Computed values

Q: What does DFT (r2SCAN) give for Ta4Pt5Sn5 (space group I-4)?
A: The formation energy per atom is -0.57 eV per atom.

Task: estimate the r2SCAN+rVV10 result for monoclinic HfAg₂Tl₂Te₄ (space group C2/m).
Answer: formation energy per atom -0.48 eV per atom

Task: estimate the DFT (r2SCAN) result for monoclinic PtSbAs (space group P2₁/c).
Answer: formation energy per atom -0.52 eV per atom

Task: estimate the DFT (r2SCAN) result for Sr2Pt4AuSb3 (space group P-4m2).
Answer: formation energy per atom -0.80 eV per atom

Q: What does DFT (r2SCAN) give for YScAgIn (space group F-43m)?
A: The formation energy per atom is -0.45 eV per atom.

Q: What does DFT (r2SCAN) give for tetragonal AlGa₂AgY (space group I-4m2)?
A: The formation energy per atom is -0.50 eV per atom.

Q: What does DFT (r2SCAN) give for orthorhombic Al₂Pd₅Si (space group Pbam)?
A: The formation energy per atom is -0.77 eV per atom.

Q: What does DFT (r2SCAN) give for tetragonal MnTa₂ (space group I4/mmm)?
A: The formation energy per atom is -0.07 eV per atom.

Q: What does DFT (r2SCAN) give for hexagonal tantalum phosphide (space group P-6m2)?
A: The formation energy per atom is -1.02 eV per atom.

Q: What does DFT (r2SCAN) give for Mg2Co5InB2 (space group P4/mbm)?
A: The formation energy per atom is -0.08 eV per atom.

Task: estimate the DFT (r2SCAN) result for hexagonal InNb₄SiC₂ (space group P-6m2).
Answer: formation energy per atom -0.56 eV per atom

Task: estimate the DFT (r2SCAN) result for CrTiS3 (space group R-3).
Answer: formation energy per atom -1.31 eV per atom

Q: What does r2SCAN+rVV10 give for SrPt4Bi12 (space group Im-3)?
A: The formation energy per atom is -0.28 eV per atom.

Task: estimate the r2SCAN+rVV10 result for Ba2RhCuN (space group P4/mmm).
Answer: formation energy per atom -0.38 eV per atom

Task: estimate the DFT (r2SCAN) result for monoclinic Cu₄GeS₄ (space group P2₁/c).
Answer: formation energy per atom -0.33 eV per atom

Q: What does r2SCAN+U+rVV10 give for CsLiFe2Br8 (space group C2/m)?
A: The formation energy per atom is -1.07 eV per atom.

Q: What does DFT (r2SCAN) give for Mg6Pd2Bi (space group Immm)?
A: The formation energy per atom is -0.36 eV per atom.

Task: estimate the DFT (r2SCAN) result for monoclinic RuSr₂TlO₆ (space group C2/m).
Answer: formation energy per atom -1.92 eV per atom

Q: What does r2SCAN+U+rVV10 give for orthorhombic titanium oxybromide (space group Pmmn)?
A: The formation energy per atom is -2.44 eV per atom.

Task: estimate the DFT (r2SCAN) result for orthorhombic Fe₅B₂ (space group Cmmm).
Answer: formation energy per atom -0.19 eV per atom

Q: What does DFT (r2SCAN) give for monoclinic CrLi₃H₇ (space group Cm)?
A: The formation energy per atom is -0.25 eV per atom.

Q: What does r2SCAN+U give for monoclinic PuTl₂RbF₆ (space group P2₁/c)?
A: The formation energy per atom is -2.98 eV per atom.

Task: estimate the r2SCAN+rVV10 result for tetragonal Mg₂BaAs₂ (space group I4/mmm).
Answer: formation energy per atom -1.12 eV per atom

Q: What does DFT (r2SCAN) give for tetragonal GaRuY₂ (space group P4/mmm)?
A: The formation energy per atom is -0.53 eV per atom.